[PET-MAD-S 1.6 (machine-learned potential)] Al3Se2S in C2/c: transverse sound velocity vt of the polycrystalline aggregate = 3.001 km s⁻¹, Debye temperature from elastic constants = 374.2 K